Calculated properties

## BCl₃ adsorbate on a clean AlN(101̄0) substrate, coverage 1.08 per nm², reacted: split into BCl2 (on Al and N) and Cl (on Al), 1 B-Cl bond opened
RPBE-D3//r²SCAN+rVV10 results
remark: not checked against measurements; other products may be lower
energy change on reactive adsorption of the gas-phase molecule (negative if exothermic): -3.58 eV

## MeCHO adsorbed on amorphous SiO2 with 4.1 F per nm², coverage 0.69 per nm², reacted: its O on 1 Si, 1 of its C on 1 O, inserted into a surface bond, and in the surface 1 Si-O bond opened
RPBE-D3//r²SCAN+rVV10 results
remark: not checked against measurements; one small patch, and a learned potential made the glass; the surface is metastable, as it has a lower form; other products may be lower
energy change on reactive adsorption of the gas-phase molecule (negative if exothermic): -0.80 eV

## HfI4 adsorbed on fluorinated monoclinic HfO2(-111), with 18.3 F per nm², coverage 0.76 per nm², reacted: split into HfI3 (on F) and I (on Hf), 1 Hf-I bond opened
RPBE-D3//r²SCAN+rVV10 results
remark: not checked against measurements; the surface is metastable, as it has a lower form; other products may be lower
energy change on reactive adsorption of the gas-phase molecule (negative if exothermic): -0.75 eV

## Si2H6 adsorbed on bare Ru(0001), coverage 0.99 per nm², reacted: split into Si2H2 (on Ru) and 4 × H (on Ru), 4 Si-H bonds opened
rev-vdW-DF2 results
remark: the same calculation in r2SCAN+rVV10 missed its lab check
energy change on reactive adsorption of the gas-phase molecule (negative if exothermic): -5.52 eV